Simulation summary

Compound; Space group; System; Functional; e²qQ/h of ²⁷Al [MHz]; net spin within the atom's Voronoi cell [electrons]
AlN; -; iridium at the aluminum position, charge +1, spin 1/2, about C1 symmetry, nucleus: Al with 4 N at 1.87 to 1.92 Å, 3.17 Å from the atom with the most spin; r²SCAN on HSE06 geometries; 3.52; 0.008
alpha-Al2O3; R-3c; Hf on Al's site next to Y on Al's site, charge 0, spin 1/2, about C3 symmetry, nucleus: Al with 6 O at 1.82 to 1.99 Å, 2.9 Å from the atom with the most spin, mean of 3 alike; DD-PBE0 on HSE06 geometries; 3.85; 0.002